BaNaAgSnSe₄ (C2, monoclinic) (pressurized to 1 GPa) was studied in GGA-PBE (remark: doubtful), where its static dielectric constant κ equals 13.
When HfO2 (phase not stated) is measured, the static permittivity is 25 (298 K). HfO2 (P42/nmc) was studied in GGA-PBEsol (remark: doubtful), where its static dielectric constant κ equals 61.
Within GGA-PBE, InAlN₂ (P3m1, trigonal) (pressurized to 6 GPa) (remark: doubtful) is found to have a static dielectric constant κ of 11.
ZrCl4 (P2/c) (+1.2% uniaxial strain along [100]) was studied in PBE+D3(BJ), where its static dielectric constant κ equals 6.
In the lab, AlN (wurtzite, P63mc) shows a static permittivity of 8.5 (approximate). Within PBE+D3, B1 AlN is found to have a static dielectric constant κ of 18.
In the lab, ZrO2 (phase not stated) shows a static permittivity of 25 (gate dielectric). Within GGA-PBE, rutile-type ZrO₂ (P4₂/mnm, tetragonal) is found to have a static dielectric constant κ of 41.
Within DFT-LDA, Ga₃Al₃PAs₅ (P3m1, trigonal) (remark: doubtful) is found to have a static dielectric constant κ of 13.
Within GGA-PBEsol, Cs₂SnBr₄Cl₂ (I4/mmm, tetragonal) is found to have a static dielectric constant κ of 7.
K₂PdC₂ (P3̄m1, trigonal) was studied in GGA-PBEsol, where its static dielectric constant κ equals 11.
Within r²SCAN, cubic K2SiF6 (Fm-3m) (+3% biaxial strain in the (001) plane) is found to have a static dielectric constant κ of 5.
scheelite ThGeO₄ was studied in GGA-PBEsol, where its static dielectric constant κ equals 20.
AlTaO₄ (I4₁md, tetragonal) was studied in GGA-PBEsol, where its static dielectric constant κ equals 30.
In experiments on BaCl2 (Pnma), the static permittivity is 11.4 (298 K, at 60 MHz). Fe2P-type BaCl₂ was studied in PBE+D3(BJ), where its static dielectric constant κ equals 12.
ScGa₂AlN₄ (P4̄2m, tetragonal) was studied in r²SCAN, where its static dielectric constant κ equals 10.
As measured, unstrained KCl (NaCl type, Fm-3m) has a static permittivity of 4.84. KCl (Fm3̄m, cubic) (same cell size and shape as RbCl) was studied in DFT-LDA, where its static dielectric constant κ equals 7.
As measured, KF (Fm-3m) has a static permittivity of 5.5 (NaCl type, infrared reflectivity oscillator fit). Within DFT-LDA, rock-salt KF is found to have a static dielectric constant κ of 5.
Cd₂I₃Cl (R3̄m, rhombohedral) (under biaxial strain of -0.8% in the (0001) plane) was studied in PBE+D3(BJ), where its static dielectric constant κ equals 9.
In experiments on AlYO3 (Pnma), the static permittivity is 16 (298 K). Within GGA-PBEsol, AlYO₃ (P3m1, trigonal) is found to have a static dielectric constant κ of 13.
Within GGA-PBE, ZnSiN₂ (R3m, rhombohedral) (under biaxial strain of -2% in the (0001) plane) (remark: doubtful) is found to have a static dielectric constant κ of 11.
Within GGA-PBEsol, Al2PAs (R3m) (+3% uniaxial strain along [0001]) is found to have a static dielectric constant κ of 11.
Experiment gives AlP (F-43m) a static permittivity of 9.8 (300 K). zinc-blende AlP (F-43m) was studied in RPBE, where its static dielectric constant κ equals 10.
LiPO₃ (R3m, rhombohedral) was studied in PBE+D3(BJ), where its static dielectric constant κ equals 4.
Experimentally, unstrained MgO (periclase, Fm-3m) has a static permittivity of 9.8. Within GGA-PBE, MgO (Fm3̄m, cubic) (under biaxial strain of +2.4% in the (111) plane) is found to have a static dielectric constant κ of 12.
Within r²SCAN, HfSi₇C₈ (Pm, monoclinic) is found to have a static dielectric constant κ of 12.